| Compound | Symmetry | Case | lab value | Theory | Result |
|---|---|---|---|---|---|
| rhombohedral Sc2NS | R-3m | - | - | r2SCAN | formation energy -2.11 eV/atom |
| hexagonal copper germanide (Cu3Ge) | P63/mmc | - | - | r2SCAN | density 8.83 g/cm³; energy above competing phases 19 meV/atom; cohesive energy 3.87 eV/atom; states at Fermi level 0.25 per eV per atom |
| trigonal Li15Al2N2 | P3m1 | - | - | PBEsol | magnetic moment 0.00 μB/atom |
| tetragonal Cu4Zn5Al | P4/m | - | - | r2SCAN | volume 12.8 Å³/atom |
| hexagonal Be9O6N2 | P63/mmc | (10-12) face | - | PBEsol | surface energy 1.82 J/m2 |
| WO3 | P4/nmm | - | WO3 (P21/c): density 7.16 g/cm³ (crystalline, approximate), cohesive energy 2439.8 kJ/mol (atomisation enthalpy at 298 K) | r2SCAN+rVV10 | density 6.96 g/cm³; energy above competing phases 18 meV/atom; cohesive energy 6.55 eV/atom |
| monoclinic Rb6PdH2 | C2/m | start: r²SCAN | - | G₀W₀@r2SCAN | lifetime of electrons at 2 eV by G0W0 1.8 fs; inelastic mean free path of electrons at 2 eV by G0W0 0.6 nm; inelastic mean free path of electrons at 5 eV by G0W0 0.2 nm |
| rhombohedral Tm6IrPt6Au | R-3 | - | - | r2SCAN | formation energy -1.28 eV/atom |